Simulation summary

Crystal & Symmetry & Case & Theory & Remark & Energy of formation [eV] \\
\hline
orthorhombic MnCoF4 & No. 35 & neutral manganese vacancy (V_Mn), 24-atom cell, from the pure elements & PBE & doubtful & 2.53 \\
ordered ZrNCl0.75Br0.25 & - & neutral chlorine vacancy (V_Cl) (site 1 of 2) in a sheet, 36-atom cell, from the pure elements & r²SCAN & - & 4.43 \\
NbSeTe & P3m1 & neutral Nb interstitial, 36-atom cell, from the pure elements & rev-vdW-DF2 & doubtful: it includes the strain energy of another functional's geometry & -0.32 \\
cubic Laves phase YIr2 & - & neutral yttrium vacancy (V_Y), 24-atom cell, Y-rich & PBE & doubtful: it includes the strain energy of another functional's geometry & 3.78 \\
trigonal W2Mo & No. 164 & neutral antisite molybdenum on the tungsten sublattice (Mo_W), 27-atom cell, Mo-rich & PBEsol & - & -0.01 \\
ZrHfO4 & I-4m2 & neutral Zr vacancy, 30-atom cell, from the pure elements & MACE-MPA-0 (machine-learned potential) & - & 15.58 \\
trigonal PdTeSe & No. 156 & neutral tellurium vacancy (V_Te), 27-atom cell, from the pure elements & PBEsol & - & 1.86 \\
rhombohedral ordered Ba0.5Sr0.5TiO3 & No. 160 & neutral titanium vacancy (V_Ti) (site 2 of 2), 30-atom cell, from the pure elements & WC & doubtful: it includes the strain energy of another functional's geometry & 14.97 \\
titanium mononitride & - & neutral carbon interstitial (C_i), 32-atom cell, Ti-rich & PBE & doubtful: it includes the strain energy of another functional's geometry & 6.25 \\
gallium antimonide & - & neutral gallium vacancy (V_Ga), 32-atom cell, Sb-rich & PBE+D3 & doubtful: it includes the strain energy of another functional's geometry & 1.97 \\
α-PbO2-type GeO2 & Pbcn & neutral O vacancy, 24-atom cell, Ge-rich & PBEsol & - & 1.83 \\
monoclinic ordered AlP0.6As0.4 & No. 8 & neutral arsenic vacancy (V_As) (site 2 of 2), 30-atom cell, from the pure elements & r²SCAN & doubtful: it includes the strain energy of another functional's geometry & 4.41 \\